1. the gas-phase ion-pair formation e⁻ + NbMe2 → NbMe⁺ + CH3⁻ + e⁻: CCSD(T)//ωB97X-D3(BJ) (remark: not checked against measurements) thermochemical threshold energy at 0 K 9.47 eV
2. the gas-phase dissociative electron attachment e⁻ + CrI → Cr + I⁻: ωB97M-V//ωB97X-D3(BJ) (remark: not checked against measurements) thermochemical threshold energy at 0 K -0.28 eV
3. gas-phase ionizing electron–MoO2H2 collision yielding H + MoO2H⁺ + 2e with the ion in a rearranged structure: ωB97M-V//ωB97X-D3(BJ) (remark: not checked against measurements; unsure, as CCSD(T) disagrees) thermochemical threshold energy at 0 K 10.78 eV
4. dissociative electron attachment to gas-phase IrOBr3 yielding O⁻ and IrBr3: r²SCAN-D4//ωB97X-D3(BJ) (remark: not checked against measurements) thermochemical threshold energy at 0 K 2.83 eV
5. H atom elimination from CoHCl upon gas-phase electron capture to leave the CoCl⁻ anion: PBE0-D3(BJ)//ωB97X-D3(BJ) (remark: not checked against measurements) thermochemical threshold energy at 0 K 1.19 eV
6. the gas-phase dissociative ionization e⁻ + TaClBr3 → TaBr3 + Cl⁺ + 2 e⁻: ωB97M-V//ωB97X-D3(BJ) (remark: not checked against measurements; a ground state's spin is unsure) thermochemical threshold energy at 0 K 17.45 eV
7. gas-phase DEA reaction e⁻ + CoF → Co + F⁻: ωB97M-V//ωB97X-D3(BJ) (remark: not checked against measurements; a ground state's spin is unsure; spin-contaminated) thermochemical threshold energy at 0 K 1.53 eV
8. dissociative electron attachment to gas-phase HNCO yielding O⁻ and HNC, parent molecule: isocyanic acid: ωB97M-V//ωB97X-D3(BJ) (remark: not checked against measurements) thermochemical threshold energy at 0 K 4.28 eV